Computed values

[MACE-MPA-0 (machine-learned potential)] Ta2Mn2Ir3Rh (Fmmm): E_f = -0.5 eV per atom
[PBEsol] CsRb₃HFBr₂ (Pm, no. 6): E_f = -1.6 eV per atom
[PET-OMat-S (machine-learned potential)] In₂Al₂PAs₃ (P4̄m2, no. 115): E_f = -0.3 eV per atom
[AM05] PbCdSSe (P6₃mc, no. 186): E_f = -0.4 eV per atom
[r²SCAN+D3(BJ)] VZr₂Se₆ (P3̄1m, no. 162): E_f = -1.3 eV per atom
[r²SCAN] K₄LiI₅ (R3̄m, no. 166): E_f = -1.7 eV per atom
[HSE06] Pb₃GeSn₂ (P3m1, no. 156): E_f = 0.2 eV per atom
[PET-OMat-S (machine-learned potential)] TaPt2Ag (P4/mmm): E_f = -0.4 eV per atom
[PET-MAD-S 1.6+D3(BJ) (machine-learned potential)] C₃H₁₂GaN (R3m, no. 160): E_f = -0.1 eV per atom
[HSE06] Ti₂TaGe₃ (Pmmm, no. 47): E_f = -0.3 eV per atom
[r²SCAN+SOC] Rb4PbP2 (R-3m): E_f = -0.2 eV per atom
[PBEsol+D3] Ca₄N₂HI (R3̄m, no. 166): E_f = -1.4 eV per atom
[LDA] CaBiN (Pmmn, no. 59) (remark: doubtful: it includes the strain energy of another functional's geometry): E_f = -0.6 eV per atom
[LAK] MgRh₃B (P6₃/mmc, no. 194) (remark: doubtful: it includes the strain energy of another functional's geometry): E_f = -0.4 eV per atom
[SOGGA] TaZrC2 (P-6): E_f = 0.0 eV per atom
[MACE-MPA-0 (machine-learned potential)] KInRuH₆ (P312, no. 149): E_f = -0.2 eV per atom
[MACE-MPA-0 (machine-learned potential)] HfPt3B (Pm-3m): E_f = -0.5 eV per atom
[PBEsol] AlB2-type CrB₂ (P6/mmm, no. 191): E_f = -0.4 eV per atom; vs measured: formation enthalpy = -130 kJ/mol (298 K)
[r²SCAN] Mg₆S₅Se (C2/m, no. 12): E_f = -1.6 eV per atom
[LDA] Mg2Hg2SSeTe2 (Cmm2): E_f = -0.6 eV per atom
[HSE06] TiNbN (P4/nmm, no. 129): E_f = -1.2 eV per atom
[OFR2] Pt₅Ag (P4/mmm, no. 123): E_f = 0.0 eV per atom
[HSE06+D3(BJ)] HgHCl (P1, no. 1): E_f = -0.4 eV per atom
[HSE06] La₂Cu (P3̄m1, no. 164): E_f = 0.1 eV per atom
[PET-OMat-S (machine-learned potential)] HfTaRh₆ (P4/mmm, no. 123): E_f = -0.7 eV per atom
[r²SCAN] Al₇N₄Sb₃ (R3m, no. 160): E_f = -0.7 eV per atom
[SOGGA] PtCu3Al4 (P4/mmm): E_f = -0.4 eV per atom
[MACE-MPA-0 (machine-learned potential)] HfZrSn₂O₈ (Immm, no. 71): E_f = -2.7 eV per atom
[r²SCAN] BaPdZn₂ (R3m, no. 160): E_f = -0.5 eV per atom
[PBEsol] Mg₄HfAg (P4/mmm, no. 123): E_f = 0.0 eV per atom
[BEEF-vdW] Ca6Si2SO (C2/m): E_f = -1.2 eV per atom
[HSE06] Na2SnMg2Te4 (C2/m): E_f = -0.8 eV per atom